Calculated properties

N_O defect in amorphous InGaZnO$_{4}$ with a low mass density of 5.53 g cm⁻³, at an O site originally bonded to Ga at 1.88 Å, Zn at 1.99 Å, Ga at 2.02 Å, In at 2.31 Å / HISS (remark: a learned potential made the glass; not checked against measurements, and a related check on crystals missed; a single hole may be bound too weakly; one site in one model) / (0/+) thermodynamic transition level below the conduction band edge: 0.40 eV / (-/0) thermodynamic transition level below the conduction band edge: 1.72 eV / (0/+) thermodynamic transition level above the valence band edge: 3.00 eV / (-/0) thermodynamic transition level above the valence band edge: 1.68 eV